First-principles data

Crystal	Symmetry	System	Method	Remark	Result
Ba5TeSe4	Immm	(010) surface, ending in Ba5TeSe4 over Ba5TeSe4	r2SCAN+rVV10	-	energy of occupied surface states above the valence band maximum 0.23 eV; mean in-plane tensile surface stress 0.6 N/m
Sn₂NdBaS₆	#26	(010)-oriented surface, top layer S, then S and Ba, from the bulk band edges	HSE06 hybrid DFT	4f levels left out	electron affinity 4.87 eV
Th₂Ge	#140	(110)-oriented surface, top layer Th, then 2 Ge	r2SCAN meta-GGA	-	electron work function 2.89 eV
Ti₄Ca₄O₁₁	#1	(010)-oriented surface, top layer O, then Ca and, on the other side, top layer 2 O, then CaO	r2SCAN meta-GGA	-	avg. surface energy γ_s 1.09 J/m2; half the trace of the mean surface stress tensor (tensile positive) 0.2 N/m